Calculated properties

r2SCAN+D4 predicts that hexagonal lutetium trihydroxide has a calculated density of 6.61 g/cm^3 and an E_hull (compound itself excluded from the hull) of 5 meV per atom.

r2SCAN+U predicts that CaCo2O4 (space group Pmmn) has a volume per atom of 10.7 Å3/atom.

r2SCAN predicts that NaMnH3 (space group Pm-3m) has a calculated density of 2.76 g/cm^3, an E_hull (compound itself excluded from the hull) of 34 meV per atom, a cohesive energy of the solid of 2.41 eV atom⁻¹ and a density of states at the Fermi level of 0.24 per eV per atom.

r2SCAN predicts that TlCuBr4 (space group P4/m) has a volume per atom of 33.6 Å3/atom.

r2SCANh predicts that Ra2SiS4 (space group Pnma) has a theoretical smallest direct gap of 3.76 eV, a theoretical E_g^SOC of 3.75 eV, a calculated density of 4.78 g/cm^3 and an E_hull (compound itself excluded from the hull) of 53 meV per atom.

r2SCAN predicts that K2PtO2 (space group Immm) has a theoretical VBM–CBM gap of 2.15 eV.

PBE gives Ti2OsIrCu2 (space group P4mm) a calculated density of 11.88 g/cm^3, an E_hull (compound itself excluded from the hull) of 118 meV per atom, a cohesive energy of the solid of 5.96 eV atom⁻¹ and a density of states at the Fermi level of 0.77 per eV per atom.

r2SCANh predicts that BeWN2 (space group Pnnm) has a volume per atom of 8.8 Å3/atom.

r2SCAN predicts that Cu3Fe5S8 (space group Pmc21) has a ΔH_f of -0.55 eV atom⁻¹.

PBE predicts that KCr2O4 (space group C2/m) has a ΔH_f of -1.92 eV atom⁻¹.

r2SCAN+U predicts that CoFe8Ga3O16 (space group P1) has a volume per atom of 10.7 Å3/atom.

r2SCAN+rVV10 predicts that calcium hexafluoroplumbate(IV) (space group Fm-3m) has a calculated density of 3.78 g/cm^3, an E_hull (compound itself excluded from the hull) of 52 meV per atom and a cohesive energy of the solid of 4.24 eV atom⁻¹.

r2SCAN+rVV10 gives 2H-tungsten sulfide selenide (space group P63mc) a magnetic moment of 0.00 μB per atom.

r2SCAN predicts that Hf3Zr3Al4 (space group Cmmm) has a calculated density of 7.60 g/cm^3, an E_hull (compound itself excluded from the hull) of 35 meV per atom, a cohesive energy of the solid of 5.47 eV atom⁻¹ and a density of states at the Fermi level of 0.92 per eV per atom.

r2SCAN+rVV10 predicts that K2CuGaCl6 (space group Fm-3m) has a calculated density of 3.09 g/cm^3, an E_hull (compound itself excluded from the hull) of 62 meV per atom and a cohesive energy of the solid of 3.29 eV atom⁻¹.

PBE predicts that barium gadolinium fluoride (space group C2/c) has a volume per atom of 19.1 Å3/atom.